| crystal | case | functional | remark | result |
|---|---|---|---|---|
| interstitial H near the interface of GeO2 on Ge(001) | 5.0 Å into the amorphous GeO2 from interface 1, bonded to 1 O at charge +1, bonded to 1 O at charge -1 | HSE06 hybrid DFT | one site in one model; a metastable level; includes a wider rearrangement of the stack; the H stays a proton, with its electrons on the stack's own atoms; not converged with the cell's size; this method missed its lab check | defect level (0/-1) above EV of germanium 0.40 eV; CTL (0/-1) depth below the Ge CBM 0.26 eV; defect level (0/-1) above EV of a-GeO2 3.81 eV; (0/-1) charge transition level below the CBM of amorphous GeO2 1.38 eV |
| near-interfacial oxygen vacancy in the Al2O3/Ge(001) system | depth 6.0 Å in a-Al2O3 from interface 2, the lower face of Ge(001), with 3 Al nearest neighbours | HISS | one site in one model; one charge is only metastable; includes a wider rearrangement of the stack; not converged with the cell's size; a lower structure may be missing; the same calculation in HSE06 missed its lab check | defect level (+2/+1) above EV of germanium 1.14 eV |
| interstitial H near the interface of pseudomorphic Ge on Si(001) | 4.1 Å into the Si from interface 1, bonded to 2 Si at charge +1, bonded to 1 Si at charge -1 | HISS | one site in one model; a metastable level in HSE06; its depth differs with its charge; the same calculation in HSE06 missed its lab check | defect level (+1/0) above EV of germanium 0.18 eV |